When the boron recoil atom in BN (h-BN structure, bonded to 3 N, 192-atom cell, 0 K, r2SCAN+rVV10 lattice parameters, PKA direction [1 -0.49 -0.51 -0.02] in four-index notation, 31° off-bond, 0.1 Å impact parameter on the B atom 2.5 Å ahead, individual trajectory, recoil energy 67.5 eV) is calculated with PBEsol on r2SCAN geometries (remark: not checked against measurements), the stored energy of the relaxed damage is 13.68 eV.